DFT results

* trigonal YSc2Ga3N6 [P3m1], at 6 GPa: SevenNet-0 (machine-learned potential) volume 11 Å3/atom
* Ru2Co3Si10 [R-3m]: GGA-PBEsol E_f -0.5 eV/atom
* tetragonal Sn3Ge2 [P4/mbm]: PET-OMat-S (machine-learned potential) (remark: without LO-TO splitting) top zone-centre optical mode 119 cm-1
* orthorhombic CoNiCuAl3 [Amm2], +4.5% shear strain between [100] and [001]: r²SCAN nearest-neighbor distance averaged over all atoms 2.423 Å, minimum first-shell distance around Ni 2.410 Å, maximum first-shell bond length around nickel 2.568 Å
* tetragonal BaCaTi2O6 [P4mm], +2% uniaxial strain along [110], other dimensions held: GGA-PBE E_strain 4.111 meV per atom, uniaxial tensile stress (negative in compression) 5.316 GPa
* WReS4, sheet: GGA-PBEsol electronic DOS in a window of about ±0.2 eV centered on the Fermi energy 0.491 states/eV per atom
* rhombohedral Na2TaNbSe6 [R3]: WC (remark: doubtful: it includes the strain energy of another functional's geometry) E_f -0.7 eV/atom
* InB5As6 [Amm2]: DFT-LDA electronic DOS in a window of about ±0.4 eV centered on the Fermi energy 0.088 states/eV per atom
* Sn2HfRuO6 [P4/mmm], at 8 GPa: revPBE electronic DOS in a window of about ±0.2 eV centered on the Fermi energy 0.356 states/eV per atom, near-EF spin polarization 6.45 %, highest spin magnetic moment among all atomic sites 0.701 μB
* tetragonal Pb2AsVO6 [P4/mmm]: GGA-PBEsol volume 12 Å3/atom
* SiGe9 [R3m]: DFT-LDA (remark: doubtful: the gap is so narrow that the bands may be inverted) hole effective mass (harmonic mean over directions) 0.041 m_0
* tetragonal BaSrZr2O6 [P4/mmm], +3.6% biaxial strain in the (001) plane: r²SCAN out-of-plane strain ε⊥ for the (001) orientation -1.575 %
* tetragonal TiNiSi2 [P4/mmm]: GGA-PBE volume 13 Å3/atom
* trigonal VHfTaS6 [P3m1], -2% uniaxial strain along [1-100]: PBE+D3(BJ) electronic DOS in a window of about ±0.2 eV centered on the Fermi energy 0.345 states/eV per atom, near-EF spin polarization 29.61 %, highest spin magnetic moment among all atomic sites 1.058 μB, E_strain 3.476 meV per atom, uniaxial tensile stress (negative in compression) -2.890 GPa
* Cd3PbS2Se2 [Pm]: PET-OMat-S (machine-learned potential) bulk modulus B0 42 GPa
* hexagonal Cd2STe [P63mc], P3m1 order with 50% unlike pairs: GGA-PBEsol volume 29 Å3/atom